crystal	space group	system	functional	remark	result
TaAl	P-6m2, #187	-	optB88-vdW	-	density of states within about 0.2 eV of the Fermi level 0.504 states/eV per atom; mean Fermi velocity 5.762 10⁵ m/s
AuCoPd$_{2}$As$_{2}$	P-4m2, #115	-	AM05	-	density of states within about 0.2 eV of the Fermi level 0.646 states/eV per atom; spin polarisation near the Fermi level 2.69 %; largest spin moment on one atom 1.231 μB
Ba$_{2}$TiS$_{2}$Te$_{2}$	I4/mmm, #139	-	r2SCAN-L	-	density of states within about 0.2 eV of the Fermi level 0.170 states/eV per atom
NiSn$_{4}$	I4/mmm, #139	ε$_{biax}$ = -2.4% in the (001) plane	MN15-L	-	density of states within about 0.2 eV of the Fermi level 0.430 states/eV per atom
orthorhombic copper germanium selenide	-	ε$_{biax}$ = +0.5% in the (001) plane	DFT-r2SCAN	-	density of states within about 0.2 eV of the Fermi level 0.132 states/eV per atom; energy relative to the unstrained cell 0.265 meV/atom; mean in-plane stress, positive in tension 0.385 GPa
Cu$_{2}$CdSnSeTe$_{3}$	Cm, #8	+3% [010] uniaxial strain, lateral dimensions fixed	DFT-PBEsol	-	density of states within about 0.2 eV of the Fermi level 0.063 states/eV per atom; energy relative to the unstrained cell 6.523 meV/atom; uniaxial stress, positive in tension 2.433 GPa
Mg$_{2}$AuNi	P4/mmm, #123	-	TPSS	-	density of states within about 0.2 eV of the Fermi level 0.463 states/eV per atom; mean Fermi velocity 6.981 10⁵ m/s
Ga$_{2}$InN$_{2}$Sb	Cm, #8	-	DFT-HSE06	doubtful: it relaxed to a cell whose proportions differ from the given one's by over 8%	density of states within about 0.2 eV of the Fermi level 0.133 states/eV per atom
Sr$_{2}$NiO$_{3}$	Immm, #71	-	optPBE-vdW	-	density of states within about 0.2 eV of the Fermi level 0.306 states/eV per atom; spin polarisation near the Fermi level -23.59 %; largest spin moment on one atom 0.138 μB
TiPt2Cu	I4/mmm	-	HISS	-	density of states within about 0.2 eV of the Fermi level 0.339 states/eV per atom; mean Fermi velocity 6.410 10⁵ m/s
Sc$_{6}$Ga$_{2}$N	Fm-3m, #225	ε$_{biax}$ = +1% in the (001) plane	DFT (LDA)	-	density of states within about 0.2 eV of the Fermi level 0.863 states/eV per atom
W$_{3}$Nb	Pmm2, #25	-	DFT-HSE06	doubtful	density of states within about 0.2 eV of the Fermi level 0.576 states/eV per atom